Simulation summary

trigonal BAl5N5P (P3m1), +1.6% [0001] uniaxial strain
functional: PBEsol
hole mass (harmonic mean over directions): 0.392 m_e

rhombohedral K3Cu3As2 (potassium copper arsenide) (R-3m)
functional: LDA
hole mass (harmonic mean over directions): 0.612 m_e

Al8P3As5 (R3m)
functional: RPBE
hole mass (harmonic mean over directions): 0.340 m_e

orthorhombic AlC2N (P2221)
functional: rSCAN
hole mass (harmonic mean over directions): 0.513 m_e

monoclinic SnGe6SeTe6 (Cm), +3% [100] uniaxial strain
functional: PBE
hole mass (harmonic mean over directions): 0.216 m_e

orthorhombic K2CuAs (potassium copper arsenide) (Cmcm), at 4.5 GPa
functional: r²SCAN+D3(BJ)
remark: doubtful
hole mass (harmonic mean over directions): 2.727 m_e

cubic MgZnIn4O8 (magnesium zinc indium oxide) (F-43m)
functional: PBE
remark: doubtful
hole mass (harmonic mean over directions): 1.654 m_e

triclinic YTaBr7Cl (P1), (100)-plane biaxial strain: +2.4%, cell clamped out of plane
functional: PBE+D3(BJ)
remark: doubtful
hole mass (harmonic mean over directions): 1.857 m_e

monoclinic Ga4Al2PAs5 (Cm), -1.5% (100) biaxial strain
functional: r2SCAN
hole mass (harmonic mean over directions): 0.197 m_e

tetragonal Pb3Hf2S7 (lead hafnium sulfide) (I4/mmm)
functional: LDA
hole mass (harmonic mean over directions): 0.863 m_e

rhombohedral Mg3Al2O6 (magnesium aluminum oxide) (R3m)
functional: r2SCAN
hole mass (harmonic mean over directions): 2.815 m_e

orthorhombic BaPbZr2O6 (barium lead zirconium oxide) (Amm2)
functional: PBE
hole mass (harmonic mean over directions): 1.655 m_e